First-principles data

Formula; Space group; System; Functional; Remark; Result
trigonal Te; -; +2.4% uniaxial strain along [1-100], other dimensions held; PBEsol; -; "energy relative to the unstrained cell 2.284 meV/atom; uniaxial stress, positive in tension 1.135 GPa"
Cd2SeSO8; Pm; +1% biaxial strain in the (001) plane; PBE; -; "energy relative to the unstrained cell 0.600 meV/atom; mean in-plane stress, positive in tension 0.927 GPa"
Mo2WSi6; C222; -0.8% uniaxial strain along [010]; TPSS; -; "energy relative to the unstrained cell 1.162 meV/atom; uniaxial stress, positive in tension -3.447 GPa"
In3P2As; Imm2; +4.5% uniaxial strain along [100]; PET-OMat-S (machine-learned potential); -; "energy relative to the unstrained cell 12.51 meV/atom; uniaxial stress, positive in tension 3.212 GPa"
α-Sn; Fd-3m; +1% biaxial strain in the (001) plane, other dimensions held; MACE-MPA-0 (machine-learned potential); -; "energy relative to the unstrained cell 1.718 meV/atom; mean in-plane stress, positive in tension 0.751 GPa"
Ni5CoFeMn; Pmm2; +3.6% biaxial strain in the (001) plane; PET-OMat-S (machine-learned potential); -; "energy relative to the unstrained cell 15.51 meV/atom; mean in-plane stress, positive in tension 5.864 GPa"
Al4SbAs3; P-43m; +2.25% biaxial strain in the (001) plane; PBEsol; -; "energy relative to the unstrained cell 7.304 meV/atom; mean in-plane stress, positive in tension 2.093 GPa"
Sn3C2Ge; P6_3mc; +1.5% biaxial strain in the (11-20) plane; PET-OMAD-S (machine-learned potential); -; "energy relative to the unstrained cell 3.802 meV/atom; mean in-plane stress, positive in tension 2.073 GPa"
AuSbS2; P4mm; +2.4% uniaxial strain along [110]; PBE+D3(BJ); doubtful; energy relative to the unstrained cell 4.845 meV/atom
LaKTe2; R-3m; -3% uniaxial strain along [1-100]; MACE-MPA-0 (machine-learned potential); -; "energy relative to the unstrained cell 4.493 meV/atom; uniaxial stress, positive in tension -1.136 GPa"
InLiTe2; P3m1; +0.75% biaxial strain in the (0001) plane; PET-MAD-S 1.6 (machine-learned potential); -; "energy relative to the unstrained cell 0.687 meV/atom; mean in-plane stress, positive in tension 0.441 GPa"
TaSbV2O10; P4; -1.6% biaxial strain in the (001) plane; PET-OMat-S+D3(BJ) (machine-learned potential); -; "energy relative to the unstrained cell 3.023 meV/atom; mean in-plane stress, positive in tension -2.402 GPa"
TiZrHf2O8; P-4m2; +2.4% biaxial strain in the (001) plane; LDA; -; "energy relative to the unstrained cell 13.47 meV/atom; mean in-plane stress, positive in tension 7.096 GPa"
BaTeSe; Fmmm; -0.5% biaxial strain in the (010) plane; PET-OMat-S (machine-learned potential); -; "energy relative to the unstrained cell 0.448 meV/atom; mean in-plane stress, positive in tension -0.393 GPa"
zincblende BeO; -; +1.6% biaxial strain in the (111) plane, other dimensions held; PET-OMat-S (machine-learned potential); -; "energy relative to the unstrained cell 6.078 meV/atom; mean in-plane stress, positive in tension 8.212 GPa"
MoWSe4; -; atomically thin sheet, +0.8% uniaxial strain along a shortest lattice vector; GFN1-xTB (tight binding); -; "energy relative to the unstrained cell 0.565 meV/atom; uniaxial stress, positive in tension 0.697 N/m"